Calculated properties

FeSi in F-43m by AM05 (remark: doubtful: it includes the strain energy of another functional's geometry) -> E − E(P213) 1532 meV/atom
MnP-type NiSi in Pnma by SCAN (remark: doubtful: it includes the strain energy of another functional's geometry) -> E − E(P213) -92.68 meV/atom